With LDA, we obtain for the (001) surface of face-centered cubic Pt (slab thickness = 7.8 Å) a workfunction of 6.0 eV. Experimentally, Pt (Fm-3m) has a work function of 5.64 eV (polycrystal, photoelectric effect).
With r²SCAN, we obtain for the (0001) surface of TaGe2 (P6222) (17.9 Å film) a workfunction of 4.4 eV.
With PBE, we obtain for a sheet of ZrTeSe a workfunction of 5.0 eV.
Calculations on the (110) surface of MoNiSi (F-43m, no. 216) (slab thickness = 9.9 Å) with PBE yield a workfunction of 4.8 eV.
Calculations on the (100) surface of Li2VO2F (C2/m, no. 12) (slab thickness = 8.8 Å) with PBE yield a workfunction of 3.2 eV.
Calculations on a neutral Bi vacancy (next to 4 Se and 2 Te) in a sheet of BiSbSeTe2 (20-atom cell) with PBE (remark: doubtful) yield a workfunction of 5.3 eV.
Calculations on the (110) surface of L21 ScCu2In (slab thickness = 4.5 Å) with PBEsol yield a workfunction of 4.1 eV.
With rev-vdW-DF2, we obtain for a 2D sheet of PdPtSTe (R3m, no. 160) (N = 4 layers) (remark: doubtful) a workfunction of 5.8 eV.